crystal & space group & case & method & remark & result \\
\hline
oxidative attack of peracetic acid on the Ge–Si bond of Ge(OH)F₂–SiH₃ (a cluster mimicking SiGe) in aqueous medium & - & 3 further explicit waters, etchant at 1 mol/L, multistep oxidation & ωB97M-V/SMD//B3LYP-D4 & this method missed its lab check & Gibbs energy of the reactant complex relative to the separated reactants (25 °C) 18.9 kJ/mol; Gibbs energy of the first intermediate relative to the separated reactants (with the bond broken and nothing in its place, 25 °C) -14.2 kJ/mol; Gibbs energy of the second transition state relative to the separated reactants (2 H transfers, 25 °C) -12.4 kJ/mol; Gibbs energy of the second intermediate relative to the separated reactants (with the bond broken and nothing in its place, 25 °C) -37.1 kJ/mol; Gibbs energy of the third transition state relative to the separated reactants (2 Ge-O bonds form, O-O breaks and H transfer, 25 °C) 28.5 kJ/mol; Gibbs energy of the product complex relative to the separated reactants (25 °C) -426.3 kJ/mol \\
beta-gallium sesquioxide & - & pair made of a zinc-for-gallium substitution and an iron-for-gallium substitution, charge +1, spin 3/2, on the Ga site with 4 O at a mean 1.84 Å and the Ga site with 6 O at a mean 2.00 Å, about C1 symmetry, nucleus: O with 1 Fe at 1.86 Å and 2 Ga at 1.89 Å, 1.86 Å from the atom with the most spin & HSE06 & the ground state is unsure & isotropic ¹⁷O hyperfine coupling a -6.30 MHz; axial ¹⁷O hyperfine coupling b (A∥ = a + 2b) -4.52 MHz; quadrupole coupling eQVzz/h of ¹⁷O 7.30 MHz; field-gradient asymmetry η 0.76; net spin on the atom (in its Voronoi cell) 0.027 electrons; net s spin on the atom (in its PAW sphere) 0.002 electrons \\
hydroxylated monoclinic HfO2(001), with 7.6 bridging OH per nm² & - & O atom (in MoO2; bonded to Mo, and to Hf of the surface) of the adsorbed product of the step O-H* + O-MoO2Cl* → (O)2MoO2* + HCl (earlier: MoO2Cl2 binds at O-H and loses Cl as HCl), coverage 0.95 per nm² & r2SCAN on r2SCAN+rVV10 geometries & the product may have lower forms & Bader charge of O (ground state) -1.01 e; Bader charge of O (with the core hole, counting its charge) -0.66 e; adsorbate's gain of Bader electrons with the core hole (which overstates the charge transfer) 0.46 \\
alpha-Al2O3 & R-3c & Mg on Al's site next to Zr on Al's site, charge -1, spin 1/2, about C1 symmetry & r2SCAN on HSE06 geometries & - & net spin on all the Al atoms 0.03 electrons; net spin on all the Mg atoms 0.00 electrons; net spin on all the O atoms 0.27 electrons; net spin on all the Zr atoms 0.70 electrons \\